formula, symmetry, system, theory, remark, result
gas-phase dissociative ionization e⁻ + SiHMe(OEt)2 → SiH(OEt)2 + CH3⁺ + 2 e⁻, -, -, ωB97M-V//ωB97X-D3(BJ), not checked against measurements, thermochemical threshold energy at 0 K 13.86 eV
bare platinum(111), -, "reaction Ru(chd)(CO)3 → RuC9H8O3* (in which its Ru-C bond parts; Ru(chd)(CO)3 = tricarbonyl(1,3-cyclohexadiene)ruthenium), 10 Pa gas pressure, 1.07 nm² cell", transition-state theory on rev-vdW-DF2//r2SCAN+rVV10, this method missed its lab check on sticking probabilities; its electronic state is in doubt; the adsorbed molecule has a nearly broken bond; the saddle may be that of another motion; with estimated vibrations, "log10 of the net rate per site in s⁻¹, ignoring competing reactions (150 °C) -11.5; log10 of the net rate per site in s⁻¹, ignoring competing reactions (250 °C) -6.8; log10 of the net rate per site in s⁻¹, ignoring competing reactions (350 °C) -3.6; log10 of the net rate per site in s⁻¹, ignoring competing reactions (450 °C) -1.6"
hydrogenated amorphous silicon nitride (SiN:H) with 20% H (modelled as Si44N62H26), -, "reaction Si-N + H2 → Si-H + H-N of one molecule with one Si-N bond, at one 1.88 Å bond picked for a low transition state, with the attacked Si bonded to 4 N, and the leaving N to 3 Si at angles of 119° and 129° to the bond", transition-state theory on r2SCAN+rVV10, not checked against measurements; the glass is a bond-switching model; may be several orders of magnitude too high; counted from a lower form of the glass; no tunnelling or back reaction, "log10 of the rate per bond in s⁻¹ (in equilibrium with the gas at 1 bar, 25 °C) -17.0"
reaction cyclo[CH2CHCHCHCHCH]* → C6H6* + H* on Si-terminated tetragonal MoSi2(112), -, -, RPBE//rev-vdW-DF2, not checked against measurements, reaction energy (each species adsorbed separately) -0.27 eV
"Cl-covered Si(001)-2×1, strained by −3.0% in its plane", -, "reaction C (second layer) + Si (top layer) → C (top layer) + Si (second layer) (direct exchange between the top two layers; the two bonded atoms swap places directly, with no adatom or vacancy to help), 2.22 nm² cell", RPBE//r2SCAN+rVV10, not checked against measurements, activation barrier 3.57 eV; reverse barrier (from an intermediate) 2.21 eV
single Nb adatom on H-terminated Si(111) (one H per surface Si atom), -, reacted surface configurations included, r2SCAN+rVV10, "this method missed its lab check; it reacts with the surface, and a lower structure may well be missing", binding energy against the free atom (positive if bound) 3.39 eV
Si–O bond cleavage by HF in the low-k organosilicate cluster model Si(CH3)2(OH)-OSiH3 in aqueous solution, -, "explicit solvation by 3 further H2O, 1 mol dm⁻³ etchant, by an associative mechanism", ωB97M-V/SMD//B3LYP-D4, this method missed its lab check, gas-phase electronic part of the Gibbs energy barrier at 25 °C 59.1 kJ/mol; continuum solvation part of the Gibbs energy barrier at 25 °C -24.4 kJ/mol; zero-point part of the Gibbs energy barrier at 25 °C -0.2 kJ/mol; thermal enthalpy part of the Gibbs energy barrier at 25 °C 1.1 kJ/mol; entropic (-TΔS) part of the Gibbs energy barrier at 25 °C 47.1 kJ/mol
A15 Mo3Sn, No. 223, structure optimized with r2SCAN, r2SCAN meta-GGA, -, ballistic conductance per area (across the (001) plane) 0.775 ×10¹⁵ S/m²; ballistic conductance per area (across the (110) plane) 0.754 ×10¹⁵ S/m²; ballistic conductance per area (across the (111) plane) 0.754 ×10¹⁵ S/m²